Simulation summary

Compound; Symmetry; Functional; Result
LaAlUO6; P-31c; DFT (r2SCAN); "n(La 5d) per atom summed over filled states 1.0; centre of gravity of the occupied La 5d states with respect to the top of the valence band -2.67 eV; n(La 4f) per atom summed over filled states 0.2; centre of gravity of the occupied La 4f states with respect to the top of the valence band -1.68 eV; n(Al 3p) per atom summed over filled states 0.6; centre of gravity of the occupied Al 3p states with respect to the top of the valence band -3.67 eV"
Sr2Au4ZnSn3; P-4m2; DFT (r2SCAN); "n(Sn 5p) per atom summed over filled states 3.4; tin 5p band centre (filled states only, Fermi level at zero) -2.96 eV"
CsIr2Sb2; I4/mmm; r²SCAN+rVV10; "n(Cs 5p) per atom summed over filled states 5.9; cesium 5p band centre (filled states only, Fermi level at zero) -10.15 eV; n(Ir 5d) per atom summed over filled states 8.2; iridium 5d band centre (filled states only, Fermi level at zero) -3.17 eV; n(Sb 5s) per atom summed over filled states 1.7; antimony 5s band centre (filled states only, Fermi level at zero) -10.15 eV"
CuC10N2H6I4Cl2; P-1; r²SCAN+rVV10; "n(H 1s) per atom summed over filled states 0.7; centre of gravity of the occupied H 1s states with respect to the top of the valence band -6.44 eV; n(I 5p) per atom summed over filled states 4.9; centre of gravity of the occupied I 5p states with respect to the top of the valence band -1.86 eV; n(Cl 3p) per atom summed over filled states 5.6; centre of gravity of the occupied Cl 3p states with respect to the top of the valence band -1.79 eV"
C24H24O18Yb2; P-1; r²SCAN+rVV10; "n(C 2p) per atom summed over filled states 2.6; centre of gravity of the occupied C 2p states with respect to the top of the valence band -4.49 eV; n(O 2p) per atom summed over filled states 4.8; centre of gravity of the occupied O 2p states with respect to the top of the valence band -3.44 eV"
Pt12AuIn3; P4/mmm; DFT (r2SCAN); "n(In 5p) per atom summed over filled states 2.1; indium 5p band centre (filled states only, Fermi level at zero) -4.78 eV"
Ba4La4Cu4O9(BO3)3; Pmm2; r²SCAN+U; "n(Cu 3d) per atom summed over filled states 9.4; copper 3d band centre (filled states only, Fermi level at zero) -3.95 eV; n(B 2p) per atom summed over filled states 1.0; boron 2p band centre (filled states only, Fermi level at zero) -6.22 eV; n(O 2p) per atom summed over filled states 5.0; oxygen 2p band centre (filled states only, Fermi level at zero) -4.10 eV"
Ti3CoTe; P21/m; DFT (r2SCAN); "n(Ti 3d) per atom summed over filled states 3.0; titanium 3d band centre (filled states only, Fermi level at zero) -1.67 eV; n(Co 3d) per atom summed over filled states 7.9; cobalt 3d band centre (filled states only, Fermi level at zero) -2.31 eV; n(Te 5s) per atom summed over filled states 1.7; tellurium 5s band centre (filled states only, Fermi level at zero) -13.09 eV"
SrMnRuP2; I-4m2; DFT (r2SCAN); "n(Mn 3d) per atom summed over filled states 5.8; manganese 3d band centre (filled states only, Fermi level at zero) -2.88 eV; n(Ru 4d) per atom summed over filled states 7.5; ruthenium 4d band centre (filled states only, Fermi level at zero) -3.12 eV; n(P 3p) per atom summed over filled states 4.0; phosphorus 3p band centre (filled states only, Fermi level at zero) -4.18 eV"
ZnMnO2; I-42d; r²SCAN+U; "n(Zn 3d) per atom summed over filled states 9.9; centre of gravity of the occupied Zn 3d states with respect to the top of the valence band -5.00 eV; n(Mn 3d) per atom summed over filled states 5.2; centre of gravity of the occupied Mn 3d states with respect to the top of the valence band -2.03 eV; n(O 2p) per atom summed over filled states 5.3; centre of gravity of the occupied O 2p states with respect to the top of the valence band -3.37 eV"
La2PtAg; P21/m; DFT (r2SCAN); "n(Ag 4d) per atom summed over filled states 9.7; silver 4d band centre (filled states only, Fermi level at zero) -5.44 eV"
Cs4BaNp3O12; Im-3m; r²SCAN+U; "n(Cs 5p) per atom summed over filled states 5.9; centre of gravity of the occupied Cs 5p states with respect to the top of the valence band -6.52 eV; n(Ba 5p) per atom summed over filled states 5.9; centre of gravity of the occupied Ba 5p states with respect to the top of the valence band -10.97 eV; n(Np 6d) per atom summed over filled states 1.7; centre of gravity of the occupied Np 6d states with respect to the top of the valence band -3.06 eV"
CsPaCl6; F-43m; r²SCAN+rVV10; "n(Cs 5p) per atom summed over filled states 6.0; centre of gravity of the occupied Cs 5p states with respect to the top of the valence band -5.73 eV; n(Pa 6d) per atom summed over filled states 2.5; n(Pa 5f) per atom summed over filled states 1.6; centre of gravity of the occupied Pa 5f states with respect to the top of the valence band -0.90 eV; n(Cl 3p) per atom summed over filled states 5.3"
SrPdCuAs2; P4/nmm; DFT (r2SCAN); "n(Pd 4d) per atom summed over filled states 9.3; palladium 4d band centre (filled states only, Fermi level at zero) -3.18 eV; n(Cu 3d) per atom summed over filled states 9.7; copper 3d band centre (filled states only, Fermi level at zero) -3.50 eV; n(As 4s) per atom summed over filled states 1.7; arsenic 4s band centre (filled states only, Fermi level at zero) -11.27 eV"
WMo2Se2S4; P-6m2; r²SCAN+rVV10; "n(S 3p) per atom summed over filled states 4.3; centre of gravity of the occupied S 3p states with respect to the top of the valence band -4.03 eV"
Rb2KUO4; C2/m; r²SCAN+U; "n(U 5f) per atom summed over filled states 2.6; centre of gravity of the occupied U 5f states with respect to the top of the valence band -1.47 eV; n(O 2p) per atom summed over filled states 4.9; centre of gravity of the occupied O 2p states with respect to the top of the valence band -2.70 eV"